Simulation summary

| compound | symmetry | system | functional | remark | electronic density of states near the Fermi level (within about 0.4 eV) [states/eV per atom] |
|---|---|---|---|---|---|
| GeSi5C6 | Cm | Al substituting for Si (site 4 of 5), 10% Al | GFN1-xTB (tight binding) | doubtful: this method may have relaxed the cell to another structure than the given one | 0.163 |
| AsC2InTa4 | P-6m2 | phosphorus at the arsenic position (P(As)), 1 in 4 | r²SCAN | - | 0.358 |
| AlCa4Ga2 | R-3m | - | r²SCAN | - | 0.555 |
| Al3Ga2N4P | R3m | arsenic at the nitrogen position (As(N)) (site 3 of 4), 1 in 12 | r²SCAN | - | 0.051 |
| Rh5Sn3 | Cmmm | indium at the tin position (In(Sn)) (8-fold site), 1 in 12 | r²SCAN | - | 0.541 |
| Mg4N8Nb3Zr | R-3m | neutral zirconium antisite on the magnesium site (Zr(Mg)) (site 1 of 2), 32-atom cell | PBEsol | - | 0.317 |
| In3Ir2Sc3 | P-62m | neutral vacant scandium site (Vac(Sc)), 24-atom cell | MS-PBEl | - | 0.658 |
| TaNbCAs | P63mc | W substituting for Ta, 1 in 8 | r²SCAN | - | 0.337 |
| Ru2BiO6 | P-31m | - | AM05 | - | 0.768 |
| Al6NbNi3Ta2 | Cm | neutral vacant aluminum site (Vac(Al)) (site 4 of 6), 36-atom cell | LDA | - | 0.689 |
| SrCaNi4Sn2 | P-6m2 | Zn substituting for Sn, 12.5% Zn | TM | - | 0.672 |
| AlCu4Ga3Sc2 | P-4m2 | - | r²SCAN | - | 0.479 |